First-principles data

Q: What does r2SCAN+rVV10 give for I4/mmm TaNi2(001) on P4/mbm Nb3B2(100)?
A: The ideal work of separation (W_sep) is 5.35 J/m^2, the shortest interatomic distance across the interface is 2.07 Å and the CPD is 0.65 eV.